crystal  symmetry  method  ρλ figure of merit along the worst transport axis [×10⁻¹⁶ Ω m²]
CoFeLaGe₂  No. 119  r²SCAN  55.5
GaPtLa₂  No. 11  r²SCAN  28.3
Cu₄Sr₂GeP₃  No. 115  r²SCAN  45.3
OsSc₆Te₂  No. 189  r²SCAN  39.2
Sn₄Cu₄Zr₃  No. 71  r²SCAN  25.0
Ti3Ni3GeSi2  P-62m  r²SCAN  32.2
SrRh4Sb2  P42/mnm  r²SCAN  32.8
AgRh₂B  No. 160  r²SCAN  12.6